In6Si2O7 in P-3, no. 147 was studied in DFT-HSE06, where its computed smallest valence-to-conduction band separation at the same k-point equals 1.00 eV and its computed band gap with SOC equals 0.79 eV.
HgGaF5 in C2/c was studied in DFT-HSE06, where its computed smallest valence-to-conduction band separation at the same k-point equals 4.47 eV.
Ga5Ge2 in R3m was studied in DFT-r2SCAN, where its computed smallest valence-to-conduction band separation at the same k-point equals 0.23 eV.
AgMg2(PO4)2 in P21/c, no. 14 was studied in DFT-HSE06, where its computed smallest valence-to-conduction band separation at the same k-point equals 2.40 eV.
Within DFT-HSE06, Fe2VO5 in C2/c, no. 15 is found to have a computed smallest valence-to-conduction band separation at the same k-point of 1.50 eV, a D_calc of 4.13 g/cm³ and a formation energy with respect to competing phases of 56 meV/atom.
Within DFT-HSE06, Sr4Sb2O9 in P321 is found to have a computed smallest valence-to-conduction band separation at the same k-point of 4.85 eV.
Within r2SCAN+rVV10, SrMgPF in P4/nmm, no. 129 is found to have a computed smallest valence-to-conduction band separation at the same k-point of 2.14 eV.
Within DFT-HSE06, B3AsO6 in R3, no. 146 is found to have a computed smallest valence-to-conduction band separation at the same k-point of 7.01 eV.
Zn2(CO3)S in P2, no. 3 was studied in r2SCAN+rVV10, where its computed smallest valence-to-conduction band separation at the same k-point equals 2.69 eV.
Li2BeGeO4 in Pc, no. 7 was studied in DFT-HSE06, where its computed smallest valence-to-conduction band separation at the same k-point equals 6.63 eV.
Sr6Y2Al4O15 in C2, no. 5 was studied in DFT-HSE06, where its computed smallest valence-to-conduction band separation at the same k-point equals 5.80 eV.
BaTeO2(SO4) in P21 was studied in DFT-r2SCAN, where its computed smallest valence-to-conduction band separation at the same k-point equals 3.25 eV.